Simulation summary

Compound; Space group; Case; Theory; Computed energy band gap [eV]
HfV2N3; P21/m; -; HSE06; 0.0
V8Ge; I4/mmm; on the lattice of Mn8Ge; HSE06; 0.0
PtNi3S6; R-3; R-3 order with 50% unlike pairs; SOGGA; 0.0
C16H4Cl4N4; P-1; biaxially strained by +1% in the (001) plane, cell otherwise fixed; HSE06+D3(BJ); 2.4